| Crystal | Case | Functional | Remark | Quadrupole coupling C_Q of ²H [MHz] | Field-gradient asymmetry η |
|---|---|---|---|---|---|
| amorphous InGaZnO4 | H atom (neighbours Zn at 1.63 Å (which has 3 O), Ga at 1.73 Å (3 O); nearest O at 2.47 and 2.71 Å; H at 2.26 Å) at an O vacancy holding two H (charge 0; as two H on metals; the missing O was bonded to 2 Ga and 1 Zn; nearest metals Ga at 1.7 Å, Ga at 1.9 Å, Zn at 2.0 Å, Zn at 3.8 Å and In at 3.9 Å) | LAK on r2SCAN geometries | such values missed their lab check, which had only other elements; a learned potential made the glass | 0.080 | 0.22 |